Calculated properties

[r²SCAN+rVV10] KNa2ScCl6 (R3): hole effective mass m_h* in the (001) plane = 23 m_0, hole effective mass along [001] = 17 m_0
[r2SCAN] NaTl2AsO4 (P2_1/m): ΔH_f = -1.39 eV/atom
[HSE06] NiTi2(PO4)3 (R-3c): theoretical band gap = 0.48 eV
[r2SCAN] HfZr3Bi2As2 (P3m1): Fermi-level density of states g(E_F) in the presence of SOC = 0.26 per eV per atom